Within HSE06 on r²SCAN geometries, Br-doped SnO2 (P42/mnm, 2.08% of O sites substituted, 1.1×10²¹ cm⁻³) (periodic array of neutral dopants, at the undoped r2SCAN lattice, site symmetry m, no spin-orbit coupling) (remark: this method missed its lab check; another form is close in energy, and other methods may prefer it) is found to have a calculated band gap change of the undoped host at the same electron concentration in a jellium background of -0.113 eV, an upward shift of the absorption onset energy (pristine host, same electron density, uniform neutralising background) of 1.437 eV, an optical mass m_opt with the donors replaced by host atoms and jellium at the same free-electron count of 0.377 m_e and an unscreened plasma frequency of the undoped host with the same number of electrons in a jellium background of 2.05 eV.
Ta on Mo's site beside O on S's site in free-standing monolayer 2H-MoS2 was studied in r²SCAN+rVV10 (remark: a lower bound, as the guest's own compounds aren't counted; not checked against measurements), where its formation energy E_f (q = 0, Mo-rich, μ_Ta from bcc Ta, μ_O from O2 gas) equals -3.45 eV and its formation energy E_f (q = 0, S-rich, μ_Ta from bcc Ta, μ_O from O2 gas) equals -4.84 eV.
Within r²SCAN, an O vacancy near the interface of amorphous HfO2 on amorphous InGaZn4O7 (1.8 Å into the amorphous InGaZn4O7 from interface 1) (remark: one site in one model; one charge is only metastable; the glass itself may hold the carrier; a lower structure may be missing; the same calculation in HSE06 missed its lab check) is found to have a (+2/0) charge transition level above the a-InGaZn4O7 VBM of 2.11 eV.
Within ωB97M-V//r²SCAN+rVV10, the ligand transfer F* + TiCl4 → Cl* + TiFCl3, which hands Cl to the added Zr atom (originally bonded to 6 F) on β-ZrF4(100) with one ZrF4 adunit (cell area 1.54 nm²) (remark: r2SCAN+rVV10 missed its lab check on barriers; a higher saddle may lie on the way; a lower path may exist; the saddle may be that of another motion) is found to have a ΔE‡ relative to the adsorbed state of 0.21 eV, an energy of the transition state relative to the isolated reactants of -0.94 eV, a reverse reaction barrier with an intermediate as the initial state of 0.09 eV and an overall energy barrier, desorption included (largest energy rise from any state to any later state) of 1.21 eV.
Within CCSD(T)//ωB97X-D3(BJ), gaseous BCl(OH2) (name: aquachloroboron) (remark: not checked against measurements) is found to have a vertical ionisation energy (VIE) of 10.55 eV, an adiabatic ionisation potential (AIP) of 7.51 eV and a vertical first electron affinity of 0.06 eV.
CH2OH(ads) → CH2(ads) + OH(ads) on γ-TiAl(110) with Al termination was studied in optB88-vdW//rev-vdW-DF2 (remark: the same calculation in rev-vdW-DF2 missed its lab check), where its E_a from the adsorbed reactant equals 0.47 eV.
Within r²SCAN+rVV10, the reaction H2Se(g) → SeH* + H* (dissociative adsorption) at two neighbouring rebonded atoms at a step's foot (bare Si and bare Si) on 2×1-reconstructed Si(001) with rebonded SB steps, otherwise H-terminated (surface supercell of 4.73 nm²) (remark: not checked against measurements) is found to have a binding energy before reaction (negative if bound) of -0.30 eV and a reaction energy relative to the separated reactants of -2.98 eV.
the reaction SiFN(CH3)2* → N(CH3)2* + SiF* on Si-terminated MnP-type RhSi(011) (axes b < a < c) was studied in harmonic transition-state theory on r²SCAN+rVV10//rev-vdW-DF2 (remark: the same calculation in rev-vdW-DF2 missed its lab check on barriers), where its base-10 logarithm of the forward reaction rate constant in s⁻¹ at 200 °C equals 6.4, its base-10 logarithm of the forward reaction rate constant in s⁻¹ at 300 °C equals 7.7 and its base-10 logarithm of the forward reaction rate constant in s⁻¹ at 400 °C equals 8.6.
SiCl2CH3* → CH3* + SiCl2* on Si-terminated IrSi(011) (lattice parameters b < a < c) was studied in harmonic transition-state theory on optB88-vdW//rev-vdW-DF2 (remark: the same calculation in rev-vdW-DF2 missed its lab check on barriers), where its base-10 logarithm of the forward reaction rate constant in s⁻¹ at 200 °C equals 2.7, its base-10 logarithm of the forward reaction rate constant in s⁻¹ at 300 °C equals 4.4, its base-10 logarithm of the forward reaction rate constant in s⁻¹ at 400 °C equals 5.6 and its log10 of the reverse rate constant in s⁻¹ at 300 °C, per site at unit coverages equals 0.4.
a Cu self-adatom on Cu(111) with 25 at.% Ti in the outermost layer was studied in PBEsol (remark: not checked against measurements; the added element's arrangement is assumed), where its adatom migration barrier for hopping in the most favorable direction equals 0.450 eV and its adatom–substrate atom exchange barrier equals 0.783 eV.
Within rev-vdW-DF2//r²SCAN+rVV10, Ru(0001), with a quarter layer of O in hcp hollows (2×2) (cell area 1.01 nm²) is found to have a work function of 5.44 eV.
the TiN(100)-supported W_4 cluster (bare support) (most stable 3D or vertical isomer) was studied in r²SCAN+rVV10 (remark: the program warned about an electronic state), where its shortest W-W bond length in the cluster equals 2.42 Å, its d_min to surface N equals 2.02 Å, its net Bader charge of the cluster equals 0.19 e, its cluster net spin magnetic moment from Hirshfeld analysis equals 0.5 Bohr magnetons and its cluster–support adhesion energy, E_adh (gas-phase cluster fixed in the adsorbed geometry as reference, positive for binding) equals 8.06 eV.